First-principles data

According to revPBE, SrZrO3 (space group P4mm) has a calculated E_gap of 3.46 eV.